Computed values

According to r2SCAN+rVV10, a free-standing (001) film of 12 cation layers cut from polar orthorhombic (Pca21) HfO2 (polar axis c, with 2 H2O taken up on each face and 1 × (H⁺ taken off on the positive face and H⁺ added on the negative face) per 26 Å² cell) (remark: not checked against measurements; rough, as the bare film leaves this phase) has a H2O adsorption energy per cell relative to the bare film (negative = favorable) of -7.566 eV.
According to one-shot HSE06 on r2SCAN+rVV10 orbitals and geometries, a substrate-free Hf0.5Zr0.5O2 film 8 cation layers thick, cut parallel to the (112) plane of the tetragonal P42/nmc crystal (Miller indices referred to a 3.6 × 3.6 × 5.2 Å cell, alternating Hf and Zr planes, 3 HCl adsorbed per 37 Å² cell on each surface) (remark: not checked against measurements; it may have no barrier to the lower form; rough, as the bare film leaves this phase; only metastable) has an adsorption energy per HCl relative to the bare film (negative if favorable) of -1.155 eV.
At the HSE06 on r2SCAN+rVV10 geometries level, a substrate-free ZrO2 film 4 cation layers thick, cut parallel to the (001) plane of the tetragonal P42/nmc crystal (2 adsorbed H2O per face per 26 Å² surface unit cell, indices based on a 3.6 × 3.6 × 5.2 Å unit cell) (remark: the same calculation in r2SCAN+rVV10 missed its lab check; the film left that phase as it relaxed, and what it became depends on the search) shows an adsorption energy per H2O relative to the bare film (negative if favorable) of -1.075 eV.